## MoC [P-6m2], Au migration by the interstitial mechanism
RPBE on r2SCAN geometries results
remark: not checked against measurements
activation energy for migration within the (001) plane: 2.33 eV
upper bound on the 3D migration barrier: 3.45 eV
formation energy of the highest transition state for Au migration, referenced to bulk Au: 13.39 eV
relative energy of the true interstitial configuration, referenced to the most stable configuration with the atom on a host site: 1.81 eV
activation energy for migration as a true interstitial, with no stop on a host atom's site: 3.97 eV